DFT results

With DFT-r2SCAN, we obtain for Nb2MoB6 (P6/mmm) a heat of formation of -0.60 eV/atom.